At the PBE level, orthorhombic HfGeSi2O8 (space group Pmmm, no. 47) shows a Hf–neighbour distance averaged over the 6 closest atoms of 2.012 Å.